| crystal | case | method | remark | result |
|---|---|---|---|---|
| α-cristobalite SiO2(101) with 4.9 single silanols per nm² | band of the torsion of OH bonded to Si (2 modes per cell) at the reacting site before the step Hf-O-H* + ZrCl4 → Hf-O-ZrCl3* + HCl (earlier: HfCl4 binds at O-H and loses Cl as HCl, then H2O replaces the grafted group's Cl with OH, releasing HCl (three times)), 1.6 nm² cell | DFT-PBEsol | such values missed their lab check in r2SCAN+rVV10 | intensity-weighted ⟨ν̃_harm⟩ 850 cm^-1 |
| β-Si3N4(0001) with 6.0 NH2 and 6.0 NH per nm² | band of the symmetric N-H stretch of weakly hydrogen-bonded NH2 bonded to Si (one mode per cell) at the reacting site after the step N-H* + SiMe3Cl → N-SiMe3* + HCl, 1.5 nm² cell | rev-vdW-DF2 | such values missed their lab check in r2SCAN+rVV10; the product may have lower forms | harmonic wavenumber 3409 cm^-1 |
| Si(001)-2x1 with a chemisorbed H layer | band of the antisymmetric B-H stretch of BH2 bonded to two Ge (one mode per cell) at the reacting site after the step BH3(g) + H* → BH2* + H2(g) (at a surface Ge atom next to Ge), computational cell 2.4 nm² in area | rev-vdW-DF2 | the product may have lower forms | harmonic wavenumber 2534 cm^-1 |